crystal; symmetry; method; result; experiment
2H-SiC; -; GFN1-xTB (tight binding); "Hill shear modulus 132.9 GPa; E_Hill 327.2 GPa; C11 396.5 GPa; C12 121.9 GPa; C13 80.01 GPa; C33 469.4 GPa"; SiC (phase not stated): shear modulus 170 GPa (ceramic, sintered plate, average of nine points, ultrasonic pulse-echo), Young's modulus 450 GPa (approximate)
rock-salt CsCl; -; DFT (LDA); computed energy band gap 4.83 eV; CsCl (Pm-3m): band gap 8.3 eV
MnAuCs2Cl6; P-3m1, trigonal; DFT (r2SCAN); "near-Fermi-level density of states (DOS, window half-width ≈ 0.2 eV) 0.446 states/eV per atom; spin polarisation in the vicinity of the Fermi level 98.27 %; maximum site-projected spin moment 4.351 μ_B"; -
NbPb2LaO6; Pmm2, orthorhombic; DFT (r2SCAN); ΔEf -2.44 eV/atom; -